Computed values

* Ag4PbMg2SnS8 (space group P-4), (001) surface: r2SCAN+rVV10 (remark: may be polar) surface formation energy 0.60 J/m2